Simulation summary

DFT-r2SCAN run on Ga3 Pd4 Sc1 (space group R-3m) finished: first-neighbor distance r(Pd–Ga) = 2.49 Å, first-neighbor distance r(Sc–Pd) = 2.79 Å
r2SCAN+U+rVV10 run on Cl6 Mn1 Zr1 (space group R-3) finished: first-neighbor distance r(Zr–Cl) = 2.47 Å, first-neighbor distance r(Mn–Cl) = 2.54 Å
DFT-r2SCAN run on alpha-BaAl2Ge2 finished: first-neighbor distance r(Al–Ge) = 2.54 Å, first-neighbor distance r(Ba–Ge) = 3.30 Å
r2SCAN+U run on Sr3Cr2O6 (space group I4/mmm) finished: first-neighbor distance r(Cr–O) = 1.87 Å, first-neighbor distance r(Sr–O) = 2.46 Å
DFT-r2SCAN run on As4 Co1 Cu3 La2 (space group P-4m2) finished: first-neighbor distance r(Cu–As) = 2.41 Å, first-neighbor distance r(Co–As) = 2.49 Å, first-neighbor distance r(La–Co) = 3.22 Å
r2SCAN+rVV10 run on Cr1 Cu1 Fr2 S4 (space group Fddd) finished: first-neighbor distance r(Cr–S) = 2.15 Å, first-neighbor distance r(Cu–S) = 2.27 Å, first-neighbor distance r(Fr–S) = 3.52 Å
DFT-r2SCAN run on C4 Ni13 Tb4 (space group Cmmm) finished: distance between nearest carbon atoms = 1.36 Å, first-neighbor distance r(Ni–C) = 1.86 Å, distance between nearest nickel atoms = 2.39 Å, first-neighbor distance r(Tb–Ni) = 2.62 Å
DFT-r2SCAN run on Ca2Ni2Al3 (space group C2/m) finished: first-neighbor distance r(Ni–Al) = 2.43 Å, first-neighbor distance r(Ca–Ni) = 2.83 Å
r2SCAN+rVV10 run on Ga1 Li1 Po2 (space group I-42d) finished: first-neighbor distance r(Ga–Po) = 2.72 Å, first-neighbor distance r(Li–Po) = 2.81 Å
r2SCAN+rVV10 run on Sr2SnSe4 (space group P21/c) finished: first-neighbor distance r(Sn–Se) = 2.50 Å, first-neighbor distance r(Sr–Se) = 3.10 Å
r2SCAN+rVV10 run on C13H10N4O4 (space group P-1) finished: first-neighbor distance r(H–N) = 1.03 Å, first-neighbor distance r(C–H) = 1.08 Å, first-neighbor distance r(O–N) = 1.23 Å, first-neighbor distance r(C–N) = 1.29 Å
DFT-r2SCAN run on Cs1 F6 Rb2 Ru1 (space group Pmmn) finished: first-neighbor distance r(Ru–F) = 1.99 Å, first-neighbor distance r(Rb–F) = 2.76 Å, first-neighbor distance r(Cs–F) = 2.87 Å